Computed values

[MACE-MPA-0 (machine-learned potential)] InGaAl2Se6 [Cm]: lowest q = 0 optical phonon frequency ν_opt (minus sign if imaginary) = 41.47 1/cm
[SevenNet-l3i5 (machine-learned potential)] Sr2GeTiO6 [P-3m1]: C11 = 134.5 GPa, C12 = 41.18 GPa, C13 = 12.94 GPa, C33 = 290.5 GPa, C44 = -7.54 GPa